Ti4WAl2C3 (R3m), neutral W on the Al site (next to 6 Al and 6 Ti), 40-site supercell by optPBE-vdW => density of states within about 0.4 eV of the Fermi level 0.450 states/eV per atom
TaFe4Zn (F-43m), Mo-for-Ta substitution, 1 in every 4 substituted by DFT-r2SCAN (remark: doubtful) => density of states within about 0.4 eV of the Fermi level 0.605 states/eV per atom, spin polarisation near the Fermi level 1.53 %, net spin moment of the cell 29.08 μB, largest spin moment on one atom 2.257 μB